DFT results

Calculations on rhombohedral Cs<sub>3</sub>LiPb<sub>4</sub> (R3m) with PBE yield a volume of 53 Å³/atom. Calculations on hexagonal TiCoP (P-62m) with r²SCAN yield a formation energy of -1.1 eV/atom. With r²SCAN, we obtain for monoclinic KLaTi<sub>2</sub>S<sub>6</sub> (C2/m) a density of 2.74 g/cm³ and a cohesive energy of 4.90 eV/atom. Calculations on tetragonal TaWN (P4/nmm) with r²SCAN yield a density of 16.88 g/cm³, an energy above competing phases of 78 meV/atom, a cohesive energy of 7.73 eV/atom and a states at Fermi level of 0.22 per eV per atom. Calculations on monoclinic Sr<sub>3</sub>CaN<sub>2</sub>Cl<sub>2</sub> (Cm) with HSE06 yield a net magnetic moment of 0.0 μB/atom. With r²SCAN, we obtain for LiBaTaS4 (I-4) a density of 3.95 g/cm³, an energy above competing phases of 21 meV/atom and a cohesive energy of 4.97 eV/atom. With the Bethe-Salpeter equation (on r2SCAN's bands, from HSE06's gap), we obtain for monoclinic KB<sub>5</sub>O<sub>7</sub>(OH)<sub>2</sub>·H<sub>2</sub>O (P2<sub>1</sub>/c) (gap: HSE06) a photon energy of the first bright exciton (counted from HSE06's gap) of 6.91 eV. Calculations on rhombohedral ZnSn<sub>2</sub>Cl<sub>6</sub> (R3) with rev-vdW-DF2 yield a volume of 26 Å³/atom. Calculations on tetragonal Rb<sub>3</sub>U<sub>4</sub>O<sub>12</sub> (P4mm) with r2SCAN+U yield a net magnetic moment of 0.0 μB/atom. With r2SCAN+U, we obtain for monoclinic Sr<sub>2</sub>NiUO<sub>6</sub> (P2<sub>1</sub>/c) a volume of 14 Å³/atom. Calculations on orthorhombic GeSi<sub>2</sub>O<sub>6</sub> (Fdd2) with r²SCAN yield a formation energy of -2.6 eV/atom. With r²SCAN, we obtain for MnFe2N3 (Cmc21) a largest atomic moment of 3.24 μB, a magnetisation of 0.00 T and a size of the spin polarisation at Fermi level of 0.0 %. With PBE, we obtain for tetragonal Ti<sub>3</sub>Ni<sub>4</sub>Al (P4/mmm) a formation energy of -0.5 eV/atom. With r2SCAN+rVV10, we obtain for orthorhombic MnOCl<sub>2</sub> (Immm) a calculated band gap of 0.2 eV. Calculations on Cs2NiPdCl6 (P4/mmm) with r2SCAN+U+rVV10 yield a density of 4.38 g/cm³. With r²SCAN, we obtain for cubic NaLiF<sub>2</sub> (Fd-3m) a density of 2.81 g/cm³, an energy above competing phases of 43 meV/atom and a cohesive energy of 4.12 eV/atom. Calculations on Pt3PbBi4 (P63/mmc) with r²SCAN yield a net magnetic moment of 0.0 μB/atom. With G0W0 with the Bethe-Salpeter equation (from r2SCAN), we obtain for cubic K<sub>2</sub>NaIrF<sub>6</sub> (Fm-3m) a calculated optical gap by G0W0 and the Bethe-Salpeter equation of 2.49 eV, an energy of the lowest direct exciton by G0W0 and the Bethe-Salpeter equation of 2.49 eV and a calculated binding energy of the exciton that the optical gap counts of 4.47 eV. Calculations on cubic SrTiO<sub>3</sub> with PBE yield a formation energy of -3.1 eV/atom. When it is measured, the formation enthalpy is -1670.7 kJ/mol (cubic, 298 K). With HSE06, we obtain for monoclinic Li<sub>2</sub>SnSe<sub>3</sub> (Cc) a calculated band gap of 2.4 eV. Calculations on monoclinic Na<sub>5</sub>Hf<sub>2</sub>F<sub>13</sub> (C2/m) with PBE yield a calculated least direct gap of 6.62 eV. Calculations on cubic Pd<sub>2</sub>HgIn (Pm-3m) with r²SCAN yield a volume of 17 Å³/atom. Calculations on orthorhombic Zr<sub>5</sub>TiO<sub>2</sub> (Pmm2) with r²SCAN yield a calculated band gap of 0.0 eV. Calculations on MoNiP (P-62m) with r²SCAN yield a shear modulus of 101 GPa and a Young's modulus of 267 GPa. With r2SCAN+rVV10, we obtain for rhombohedral Na<sub>2</sub>Pb<sub>2</sub>S<sub>3</sub> (R-3m) (remark: the magnetic order is undecided) a largest atomic moment of 0.32 μB, a magnetisation of 0.03 T, a size of the spin polarisation at Fermi level of 31 % and a lead of parallel spins over the best other order of 0.1 meV per magnetic atom. With r2SCAN+U, we obtain for monoclinic ZnMnF<sub>4</sub> (P2<sub>1</sub>/c) a net magnetic moment of 0.0 μB/atom. With r2SCAN+U, we obtain for Cs2InCrCl6 (Fm-3m) a net magnetic moment of 0.0 μB/atom. Calculations on tetragonal CrFeNi<sub>2</sub> (P4<sub>2</sub>/mmc) (double counting: fixed, kelvin: 600) with PBEsol+DMFT at 600 K with a fixed double counting, paramagnetic yield a paramagnet's gap by DMFT of 0.0 eV, a mass enhancement by DMFT of 2.8, an electronic heat capacity coefficient γ by DMFT, per formula unit of 47.1 mJ/(mol K²), a lasting local moment by DMFT of 1.7 μB and an instantaneous local moment by DMFT of 2.51 μB. With r²SCAN, we obtain for hexagonal Mn<sub>3</sub>Co<sub>3</sub>B<sub>2</sub>C (P-62m) a density of 7.49 g/cm³, a cohesive energy of 5.08 eV/atom and a states at Fermi level of 0.302 per eV per atom. With r2SCAN+rVV10, we obtain for CsCoScSe3 (Cmcm) a formation energy of -1.4 eV/atom. Calculations on tetragonal Sr<sub>2</sub>CrF<sub>6</sub> (I4/mmm) with r2SCAN+U yield a largest atomic moment of 3.06 μB, a magnetisation of 0.00 T and a lead of parallel spins over the best other order of -18.4 meV per magnetic atom. Calculations on orthorhombic LiZn<sub>3</sub>BO<sub>5</sub> (C222<sub>1</sub>) with r²SCAN yield a density of 4.92 g/cm³ and a cohesive energy of 4.60 eV/atom.